First-principles data

| Compound | System | Functional | Remark | Initial-state oxygen 1s core-electron binding energy minus its mean value in the film without defects [eV] | Initial-state contribution to the O 1s binding energy shift, referenced to the same atom with no defect present [eV] |
|---|---|---|---|---|---|
| amorphous oxide with a metal composition of In:Ga:Zn = 5:1:6 | O atom (bonded to 2 In and 2 Zn; 2.98 Å from the defect) at an O vacancy holding two H (charge +2; as one H on metal and a hydroxyl; the missing O was bonded to 4 Zn; nearest metals Zn at 1.9 Å, Zn at 1.9 Å, Zn at 2.0 Å, Zn at 2.0 Å and Ga at 3.6 Å) | DFT (r2SCAN) | not checked against measurements; a learned potential made the glass; without the cell's charged background, about 0.2 eV higher per unit of positive charge; with the core hole its sign may differ | 0.17 | 0.01 |
| amorphous In-Ga-O with In:Ga = 1:5 | O atom (bonded to 1 In and 2 Ga; 3.09 Å from the defect) at interstitial H (charge -1; as a hydroxyl; nearest metals Ga at 2.6 Å, Ga at 2.7 Å, Ga at 2.8 Å, Ga at 2.9 Å and Ga at 3.0 Å) | DFT (r2SCAN) | not checked against measurements; a learned potential made the glass; metals trap two of the electrons, and in HSE06 such forms are almost never as stable as charge +1; includes a lasting rearrangement of the glass; without the cell's charged background, about 0.2 eV higher per unit of positive charge; with the core hole its sign may differ | -0.15 | -0.37 |
| amorphous In-Ga-Zn oxide (In:Ga:Zn = 1:3:6) | O atom (bonded to 1 Ga and 2 Zn; 2.51 Å from the defect) at an O vacancy holding two H (charge 0; as two H on metals; the missing O was bonded to 2 Ga and 1 Zn; nearest metals Ga at 1.8 Å, Ga at 1.9 Å, Zn at 2.5 Å, Ga at 2.6 Å and Zn at 3.2 Å) | DFT (r2SCAN) | not checked against measurements; a learned potential made the glass; with the core hole its sign may differ | -0.27 | 0.22 |
| amorphous oxide with a metal composition of In:Ga:Zn = 5:1:3 | O atom (bonded to 1 In, 1 Ga and 1 Zn; 1.68 Å from the defect) at interstitial H (charge +1; as a hydroxyl; nearest metals Ga at 2.3 Å, In at 2.5 Å, Ga at 2.8 Å, In at 2.9 Å and Zn at 3.0 Å) | DFT (r2SCAN) | not checked against measurements; a learned potential made the glass; includes a lasting rearrangement of the glass; without the cell's charged background, about 0.2 eV higher per unit of positive charge; with the core hole its sign may differ | 0.22 | 0.43 |